When Mn2SiTeO7 [#8] ((001) in-plane biaxial strain of -1.6%) is calculated with DFT-PBEsol, the magnetic moment is 0.7 μB/atom.